## Cd1 O8 Sn7 in Pmm2, #25, neutral point defect H(i), 32-atom host supercell, chemical potentials taken from the elemental phases
r2SCAN-L results
remark: doubtful: it includes the strain energy of another functional's geometry
formation energy E_f: 0.06 eV

## Ti2Pt3Zn2 in R-3m, (0001) surface, 13.2 Å film
optPBE-vdW results
γ_surf: 0.87 J/m2

## ordered In0.6Al0.4Sb in Cm, #8
r2SCAN results
lattice parameter along the a axis: 7.840 Å
lattice parameter b: 4.527 Å
cell length c: 18.67 Å

## Br6 Se1 Tl2 (101) in I4/m, #87, 5.9 Å thick layer
PBEsol results
γ_surf: 0.05 J/m2